DFT results

CdPt5Ra4 (C2/m) was studied in DFT-PBEsol, where its rigidity modulus equals 25 GPa and its Young's modulus equals 67 GPa.

Within DFT-r2SCAN, Sn3Ta4O13 (R3) is found to have a ΔE vs. competing phases of 2 meV atom⁻¹.

Within Eliashberg theory (on r²SCAN's linear response, with PBEsol's spin-orbit correction), OsRu (Pmma) (spin-orbit: if heavy) is found to have a superconducting critical temperature T_c (isotropic Migdal–Eliashberg, r2SCAN, with any spin–orbit coupling correction) of 0.4 K, an anisotropic Migdal–Eliashberg critical temperature T_c (r²SCAN, SOC-corrected where applicable) of 0.5 K, a total EPC strength of 0.40, a logarithmic average phonon frequency ω_log of 22.0 meV, a Sommerfeld coefficient γ (r2SCAN, SOC-corrected where applicable) of 3.94 mJ/(mol K²) and an intrinsic London penetration depth from r²SCAN, with any correction for spin-orbit coupling of 32 nm.

Within linear response in r²SCAN, Ca4ZnSi7 (P-6m2) (spin-orbit: if heavy) is found to have a total EPC strength of 1.28.

Cs4Si4Te3Se7 (Cc) was studied in Boltzmann equation in r²SCAN+rVV10, where its coherence fraction κ_C/(κ_P + κ_C) at room temperature in vdW-corrected r2SCAN equals 50 %, its highest-to-lowest directional ratio of lattice thermal conductivity κ_l at room temperature obtained by solving the BTE with r2SCAN force constants equals 1.51, its lattice contribution to the thermal conductivity along the least conducting axis at room temperature, calculated by solving the BTE with the r²SCAN functional equals 0.20 W/mK, its average frequency-normalised phonon broadening at room temperature from r2SCAN including dispersion interactions equals 3.8 % and its lattice thermal conductivity (κ_xx + κ_yy + κ_zz)/3 at room temperature (r2SCAN, BTE) equals 0.24 W/mK.

Pd5MgTe2 (I4/mmm) was studied in DFT-PBEsol, where its electron-phonon resistivity at room temperature along the direction of highest conductivity equals 34.52 uOhm cm, its maximum-to-minimum directional resistivity ratio equals 1.28, its phonon-limited electrical resistivity at 77 K from the Ziman formula equals 7.59 uOhm cm, its temperature coefficient of the phonon-limited resistivity at room temperature equals 0.346 % per K, its Drude scattering time τ at room temperature equals 8.8 fs and its unscreened plasma energy ħω_p calculated with the PBEsol functional equals 3.86 eV.

Within DFT-r2SCAN, ZnBe2O3 (Cmc21) is found to have a ρ_calc of 4.44 g/cm³, a ΔE vs. competing phases of 21 meV atom⁻¹ and an energy of cohesion of 5.44 eV/atom.

Within DFT-HSE06, GaAl4As5 (I-4) is found to have a mean atomic volume of 22.9 Å3/atom.

Within r²SCAN+rVV10, the (0 0 1) BaB2Se6 surface (Cmce) is found to have a surface energy γ of 0.15 J/m2.

V2TiO6 (Cm) was studied in r²SCAN+U, where its calculated Kane energy at the minimum direct band gap equals 0.01 eV, its calculated absorption onset offset E_onset − E_g equals 0.10 eV, its birefringence (λ = 589 nm) equals 0.527 and its optical constant n at 589 nm equals 2.77.

Within a learned potential, harmonic, on a structure that the potential relaxed and DFT didn't, NaCa2GdFe4Ti8O24 (Pmm2) is found to have a lowest zone-center optical phonon frequency (MLIP, imaginary shown as negative) of 53 cm-1, a highest zone-centre mode wavenumber from an ML force field neglecting LO/TO splitting of 804 cm-1, a lowest cell-doubling zone-boundary phonon frequency (MLIP, imaginary modes shown as negative) of 45 cm-1, an imaginary soft-mode frequency from an ML potential (most negative value, 0 if none) of 0 cm-1, a MLIP maximum phonon frequency of 819 cm-1 and an average phonon frequency from a machine-learning interatomic potential of 355 cm-1.

In2Zr (I41/amd) was studied in r²SCAN+rVV10, where its net magnetic moment μ equals 0.00 μ_B/atom.

Within r²SCAN+rVV10, with PBEsol+U's ε∞, VLiS2 (P63/mmc) is found to have a top of the phonon spectrum at Γ with the LO–TO correction applied of 463 cm-1.

In the lab, BeO (wurtzite, P63mc) shows a thermal conductivity of 250 W/(m K) (ceramic). zinc-blende BeO (temperature: 300) was studied in Boltzmann equation in the hybrid HSE06, where its average lattice thermal conductivity at room temperature from the Boltzmann transport equation (HSE06) equals 468.12 W/mK, its lowest principal lattice thermal conductivity (LTC) at room temperature from an HSE06 phonon BTE calculation equals 468.12 W/mK, its κ_L,max/κ_L,min at room temperature (HSE06, BTE) equals 1.00, its average fractional linewidth Γ/ω at room temperature from the HSE06 phonon BTE equals 0.16 % and its relative coherence contribution to the lattice thermal conductivity at room temperature (BTE, HSE06) equals 0.24 %.

Within r²SCAN+U, AgPb2Ni2V3O12 (I41/acd) (temperature: 300) is found to have a 4-phonon to total scattering rate ratio τ_4ph⁻¹/τ_tot⁻¹ for heat-carrying modes (phonon BTE, r2SCAN+U, 300 K) of 15.0 % and a mean free path at which the normalized cumulative κ_ph reaches 0.5 at room temperature in r²SCAN+U BTE calculations of 9.6 nm.

Mg12Sc2N3 (R-3m) was studied in DFT-PBEsol, where its ΔE_f equals -0.58 eV/atom.